DFT results

ωB97M-V/C-PCM//B3LYP-D4 with no outer waters and a literature proton hydration energy gives the reaction [Ru(C6H5N3)(H2O)5]³⁺ ⇌ [Ru(C6H5N3)(OH)(H2O)4]²⁺ + H⁺ in aqueous solution (ligand, in any protonation state: benzotriazole) (remark: the same calculation in ωB97M-V/SMD missed its lab check) an acid dissociation exponent at 25 °C of -14.6. HISS predicts that Ir at an interstitial site in α-Al2O3 in R-3c (N↑ − N↓ equivalent to 0 μB at q = +3 and 1 μB at q = +2, higher-lying local minimum at q = +2) (remark: the same atoms are lower as another defect; from an extrapolated curve; such barriers missed their lab check, and real ones can be far lower) has a classical barrier for electron capture at charge state +3 (configuration-coordinate diagram) of 0.73 eV. r2SCAN+rVV10 gives HfCp(NMe2)3 adsorbed on Si0.5Ge0.5(100)-(2×1), with one H on each dimer atom (molecular adsorption, coverage 0.82 nm⁻²) (remark: not checked against measurements; one random arrangement of the alloy) an adsorption energy, defined as E(adsorbate/surface) − E(surface) − E(free adsorbate) of -0.67 eV. r²SCAN gives Ga-site Sn at an a+c mixed threading dislocation (TMD) in GaN in P63mc (b = 1/3⟨11-23⟩, line direction [0001], slip plane (1-100), lowest-energy core found, one defect every 10.4 Å along the line) a nearest-neighbour distance of Sn in the bulk, charge state +1 of 2.04 Å and a net charge on the tin atom from Löwdin population analysis, for the bulk defect with total charge +1 of 1.46 e. r2SCAN+rVV10 predicts that t-phase (P42/nmc) ZrO2 with Ga and Sc dopants on 3.12% and 3.12% of the cation sites and compensating vacancies on 1.56% of the O sublattice (cell and ions relaxed to zero stress, single Zr30GaScO63 SQS cell) (remark: not checked against measurements) has a bulk modulus (Voigt–Reuss–Hill average) of 190 GPa and a shear modulus (Voigt–Reuss–Hill average) of 71 GPa. HSE06 ΔSCF on r2SCAN+rVV10 geometries predicts that an O atom (bonded to H and C, and to Hf of the surface; donating an H bond to F) of intact adsorbed MeOH on HfO2(-111) (monoclinic, fluorinated, F coverage 18.3 nm⁻²) (adsorbed at an areal density of 0.76/nm²) (remark: its lab check passed, but had no case like this; the surface is metastable, as it has a lower form; a bond of the surface opens) has an O 1s BE (vs. E_vac of the adsorbate-free surface, one-point calibration to experiment) of 540.12 eV and an O 1s core-level shift with respect to the substrate line of 2.17 eV. r2SCAN+rVV10//rev-vdW-DF2 gives the elementary step cyclo[C(CH2)CHCHCHCH]* ⟶ cyclo[C(CH)CHCHCHCH]* + H* on the Ni-terminated (100) facet of δ-Ni2Si in the cell setting b < a < c (remark: the same calculation in rev-vdW-DF2 missed its lab check) an energy barrier for the surface reaction from the adsorbed initial state of 1.25 eV and a transition-state energy referenced to the vapour-phase reactant of -1.79 eV. r2SCAN-D4/SMD//B3LYP-D4 gives Si–O bond cleavage by aqueous F⁻ in the low-k organosilicate cluster model Si(OSiH3)(CH3)2-OSiH3 (explicit solvation by 3 extra waters, 1 molar etchant, direct channel, not via an adduct) (remark: this method missed its lab check) a G(reactant complex) − G(separated reactants) at 25 °C of 36.4 kJ/mol, a Gibbs free energy of the transition state (Si–F formation, Si–O cleavage) relative to the separated reactants at 25 °C of 116.0 kJ/mol and a relative free energy of the product complex (PC) at 25 °C, with the sum of the isolated reactants set to zero of 51.1 kJ/mol. r2SCAN on r2SCAN+rVV10 geometries gives one triplet O2 molecule in hydrogenated amorphous silicon carbonitride (SiCN:H) with 39% H (modelled as Si36N22C28H54) (at one cell's bottleneck, centred 2.02 Å from the nearest atom of the undisturbed glass, closest contact O to H 2.09 Å) (remark: not checked against measurements; the glass is a bond-switching model; the search can miss sites where the gas takes an electron or reacts) a permeation energy barrier ΔE_perm (top of the easiest pathway through the glass, with the free gas as zero) of 0.44 eV and a diffusion activation energy ED (maximum along the most favourable pathway through the glass, measured from the most stable site) of 0.42 eV. LDA predicts that monoclinic (P21/c) HfO2 with La on 6.25% and Y on 6.25% of cation sites and compensating vacancies on 3.12% of O sites (cell and ions relaxed to zero stress, single Hf28La2Y2O62 SQS cell) (remark: not checked against measurements) has an energy relative to the polar orthorhombic Pca2_1 phase of -13.2 meV per formula unit. r²SCAN predicts that an O atom (bonded to 2 In and 1 Ga; 3.47 Å from the defect) at an O vacancy holding one H (charge -1; as H on metal; the missing O was bonded to 3 In; nearest metals In at 1.6 Å, In at 1.9 Å, In at 2.1 Å, Zn at 3.0 Å and Zn at 3.3 Å) in low-density amorphous InGaZnO4 (4.75 g/cm³) (remark: not checked against measurements; a learned potential made the glass; it may ionize in a larger cell; metals trap two of the electrons, and in HSE06 such forms are almost never as stable as charge +1; without the cell's charged background, about 0.2 eV higher per unit of positive charge; with the core hole its sign may differ) has an initial-state oxygen 1s core-electron binding energy minus its mean value in the film without defects of 0.02 eV and an initial-state O 1s core-level shift (CLS) from the same atom's binding energy in the pristine structure of -0.04 eV. r²SCAN gives an O atom (bonded to 4 In; 3.37 Å from the defect) at interstitial H (charge +1; as a hydroxyl; nearest metals In at 2.5 Å, In at 2.6 Å, In at 2.9 Å, In at 3.1 Å and In at 3.3 Å) in amorphous In2O3 (remark: not checked against measurements; a learned potential made the glass; the structure isn't a minimum in HSE06; without the cell's charged background, about 0.2 eV higher per unit of positive charge; with the core hole its sign may differ) an initial-state oxygen 1s core-electron binding energy minus its mean value in the film without defects of 0.28 eV and an initial-state O 1s core-level shift (CLS) from the same atom's binding energy in the pristine structure of 0.49 eV. rev-vdW-DF2 on r2SCAN+rVV10 geometries predicts that one Xe atom in a-SiN:H with 20 at.% H (Si44N62H26 model) (bottleneck in one glass cell, ring composition 7 Si + 7 N, center-to-nearest-atom distance 1.71 Å in the unperturbed host, shortest contact r(Xe···H) = 2.51 Å) (remark: not checked against measurements; the glass is a bond-switching model; bonds of the glass change) has a permeation energy barrier ΔE_perm (top of the easiest pathway through the glass, with the free gas as zero) of 5.63 eV and a diffusion activation energy ED (maximum along the most favourable pathway through the glass, measured from the most stable site) of 4.19 eV. r2SCAN-D4//ωB97X-D3(BJ) gives the gas-phase dissociative ionization e⁻ + Co(allyl)(CO)2 → Co(allyl)(CO)⁺ + CO + 2 e⁻ (remark: not checked against measurements; the double hybrid and the other functionals disagree) a thermodynamic threshold (T = 0 K) of 9.17 eV. rev-vdW-DF2 predicts that H2O* ⟶ OH* + H* at the Al-terminated (110) facet of γ-phase TiAl has a transition-state O–H bond length for the bond being broken of 1.29 Å, a magnitude of the TS imaginary frequency with the slab atoms held fixed of 1247 1/cm, a net charge on the adsorbate at the saddle point (Bader partitioning) of -0.76 e and a ΔE_ZPE‡ for the forward reaction of -0.18 eV. transition-state theory on rev-vdW-DF2//r2SCAN+rVV10 gives the reaction SiH2* → SiH* + H* (decomposition of an adsorbed fragment; the group's H moves to a surface Ge atom that is bonded to its site) bridging neighbouring atoms of two dimers in one row (Ge and Sn) on otherwise clean Ge(001)-(2×1) surface (cell cross-section 2.56 nm² parallel to the surface) (remark: r2SCAN+rVV10 missed its lab check on barriers; the surface rearranged as it relaxed) a log10 of the rate coefficient in s⁻¹ for crossing the barrier from the path's starting point at 300 °C of 6.4, a log10 of the rate coefficient in s⁻¹ for crossing the barrier from the path's starting point at 400 °C of 7.4 and a log10 of the rate coefficient in s⁻¹ for crossing the barrier from the path's starting point at 500 °C of 8.2.